crystal  symmetry  theory  result
InNaCs₂I₆  Fm-3m  r²SCAN+rVV10  frequency of the uppermost I NQR line 198 MHz
Hf₄CAs₂N  P-3m1  r²SCAN  frequency of the uppermost N NQR line 0.212 MHz
RuHfSr₂O₆  Fm-3m  r²SCAN  frequency of the uppermost O NQR line 0.853 MHz
BaPd3Rh4O12  Im-3  r²SCAN  frequency of the uppermost O NQR line 1.87 MHz
Fr2NaAlH6  Fm-3m  r²SCAN  frequency of the uppermost H NQR line 0.027 MHz
Ba2ScSbO6  Fm-3m  r²SCAN  frequency of the uppermost O NQR line 1.48 MHz
TlHg2PaCl6  Fm-3m  r²SCAN+rVV10  frequency of the uppermost Cl NQR line 5.72 MHz
IrZrSr₂O₆  Fm-3m  r²SCAN  frequency of the uppermost O NQR line 1.16 MHz
ReTmSr₂O₆  Fm-3m  r²SCAN  frequency of the uppermost O NQR line 0.255 MHz
C₁₄H₂₄Cl₁₂MnN₈Nb₆  Fm-3m  r²SCAN+rVV10  frequency of the uppermost Cl NQR line 8.21 MHz
TiPdBa₂O₆  Fm-3m  r²SCAN  frequency of the uppermost O NQR line 2.52 MHz
double perovskite UZnBa₂O₆  -  r²SCAN  frequency of the uppermost O NQR line 0.445 MHz
MgCaK₂H₆  Fm-3m  r²SCAN  frequency of the uppermost H NQR line 0.026 MHz
Ra2CaReO6  Fm-3m  r²SCAN  frequency of the uppermost O NQR line 0.340 MHz
NaRa4B3N6  Im-3m  r²SCAN  frequency of the uppermost B NQR line 1.65 MHz; Vzz at the N nucleus -0.138 ×10²¹ V/m²; η of the EFG at N 0.00; unsigned quadrupole coupling constant (QCC) of N 0.068 MHz; frequency of the uppermost N NQR line 0.051 MHz
elpasolite BiAgCs₂Br₆  -  r²SCAN+rVV10  frequency of the uppermost Br NQR line 102 MHz
CeNaCs₂Br₆ double perovskite  -  r²SCAN+U  frequency of the uppermost Br NQR line 20.6 MHz
UNiBa₂O₆  Fm-3m  r²SCAN+U  frequency of the uppermost O NQR line 0.518 MHz
TcFr₂Cl₆  Fm-3m  r²SCAN+rVV10  frequency of the uppermost Cl NQR line 14.5 MHz
Ru₃MnCu₃CaO₁₂  R-3  r²SCAN+U  frequency of the uppermost Ru NQR line 8.86 MHz
NaRa2NpO6  Fm-3m  r²SCAN  frequency of the uppermost O NQR line 0.422 MHz
double perovskite ReBa₂LiO₆  -  r²SCAN  frequency of the uppermost O NQR line 0.183 MHz
GdKFr₂Cl₆  Fm-3m  r²SCAN+rVV10  frequency of the uppermost Cl NQR line 1.79 MHz
ZnY₂S₄  Fd-3m  r²SCAN  frequency of the uppermost S NQR line 5.75 MHz